DFT results

Formula, System, Theory, Remark, Formation energy at the electrode's Fermi level (against bcc Nb and hcp Hf) [eV]
Nb on Hf's site in a stack of monoclinic HfO2(010) between TiN(001) electrodes with 3.7 more O per nm², "2.9 Å from the electrode's outer plane at interface 1, at a site bonded to 6 O, 9.4×10¹³ per cm²", DFT (r2SCAN), one site in one model; not checked against measurements, 2.71